Calculated properties

crystal; space group; case; method; remark; result; experiment
FeGaO6Rh2; R3; -; r2SCAN+U; the magnetic order is undecided; net magnetic moment μ 0.50 Bohr magnetons per atom; -
Be4CuO5; P-4m2; -; r2SCAN+U; -; E_form -2.58 eV/atom; -
Al2NiO5; P4/mmm; -; r2SCAN+U; -; "max. atomic moment 1.90 μ_B; magnetic polarization J 0.35 T; abs((N_↑ − N_↓)/(N_↑ + N_↓)) at EF 20 %; energy of the lowest non-ferromagnetic order relative to the ferromagnetic state 11 meV per magnetic atom"; -
MgO3Zn2; Immm; -; r2SCAN; -; average volume per atom 9.6 Å3/atom; -
Hf3N6W; Ia-3; spin-paired calculation; r2SCAN; -; E_form -1.44 eV/atom; -
Cr2SiO4; P42/mcm; -; r2SCAN+U; -; bulk modulus B 106 GPa; Cr2SiO4 (thenardite structure, Fddd): bulk modulus = 94.7 GPa (high-pressure structure refinement)
MnO4Te; I4_1md; -; r2SCAN+U; the magnetic order is undecided; net magnetic moment μ 0.77 Bohr magnetons per atom; -
Al2MgO4; Imma; spin-paired calculation; HSE06; -; "computed direct band gap 6.67 eV; density ρ 3.65 g/cm^3"; Al2MgO4 (spinel): density = 3.6 g/cm³ (polycrystal, true density of electrofused product, pores excluded)
BiLaOSSe; P4/nmm; -; vdW-DF3-opt2; -; "density ρ 6.61 g/cm^3; decomposition energy ΔEd (compound minus competing phases) 13 meV per atom"; -
Co4PtRh5; Amm2; -; r2SCAN; -; net magnetic moment μ 1.31 Bohr magnetons per atom; -
O6Sc2SnTi; P-31c; -; r2SCAN+rVV10; -; "density ρ 3.61 g/cm^3; decomposition energy ΔEd (compound minus competing phases) 45 meV per atom; crystal binding energy relative to isolated atoms 6.61 eV/atom"; -
Cd2S4Sn3; R-3m; -; r2SCAN; -; net magnetic moment μ 0.00 Bohr magnetons per atom; -
As2BaTi2; I4/mmm; -; r2SCAN; -; "shear modulus μ 33 GPa; modulus of elasticity 84 GPa"; -
Ge2Sb5Sn2; P-3m1; -; r2SCAN+rVV10; -; E_form 0.02 eV/atom; -
Cu2MoTe4; P3m1; spin-paired calculation; r2SCAN+rVV10; -; average volume per atom 24.6 Å3/atom; -
CoMgMo; Pc; -; r2SCAN; -; "max. atomic moment 1.94 μ_B; abs((N_↑ − N_↓)/(N_↑ + N_↓)) at EF 30 %"; -
Al2BGaN4; P4_2/mmc; -; r2SCAN; -; average volume per atom 11.2 Å3/atom; -
Co4GaMn2; Immm; -; r2SCAN; -; "max. atomic moment 3.20 μ_B; magnetic polarization J 1.65 T; abs((N_↑ − N_↓)/(N_↑ + N_↓)) at EF 15 %; energy of the lowest non-ferromagnetic order relative to the ferromagnetic state 15 meV per magnetic atom"; -
B6Sb; R-3m; -; r2SCAN+rVV10; -; "density ρ 4.30 g/cm^3; crystal binding energy relative to isolated atoms 5.80 eV/atom"; -
BeCd6CoCr16S32; Pmm2; -; r2SCAN; -; "max. atomic moment 2.79 μ_B; magnetic polarization J 0.50 T; energy of the lowest non-ferromagnetic order relative to the ferromagnetic state -11 meV per magnetic atom"; -
NbSe; P2_1/m; -; r2SCAN+rVV10; -; E_form -0.88 eV/atom; -
BaBe6Si2P2; C2/m; -; r2SCAN; -; average volume per atom 14.9 Å3/atom; -
BiHfO6Ta(010) surface; Pna2_1; -; r2SCAN; perhaps lowered by a distortion; surface energy per unit area 0.84 J/m2; -
CrNb6O4; I4mm; -; r2SCAN; -; net magnetic moment μ 0.00 Bohr magnetons per atom; -